Simulation summary

K3NaP2O6F2 (P-3m1); diffusion Monte Carlo on cohesion (with LDA's fixed nodes, against r2SCAN); diffusion Monte Carlo correction to the cohesive energy -0.03 eV/atom
MgAs2 (Pna21); r2SCAN; mass per unit volume 3.58 g/cc; energy relative to the most stable decomposition products 77 meV/atom; energy of cohesion 2.87 eV/atom
YNiGa (Pnma); r2SCAN; cell volume per atom 17.8 A^3/atom
Fe2MnAl (I4/mmm), (112) surface plane; r2SCAN; electron work function 4.65 eV
Cs2HfO3 (Cmcm); HSE06; calculated band gap 5.38 eV
sellaite (MgF2); r2SCAN; magnetic moment 0.00 Bohr magnetons per atom
Fe2CuGe2 (Pmma); r2SCAN; shear elastic modulus 73 GPa; tensile modulus 181 GPa
MgBeTe2 (I-42d); r2SCAN; magnetic moment 0.00 Bohr magnetons per atom